GeTiO₄ (P6₃mc, no. 186); DFT (PBEsol) (remark: doubtful); electron effective mass m*: 5.09 m_0
lead calcium niobium oxide PbCaNb₂O₆ (P4/mmm, no. 123); DFT (r2SCAN); density of electronic states g(E) within roughly 0.2 eV on either side of the Fermi level: 0.295 states/eV per atom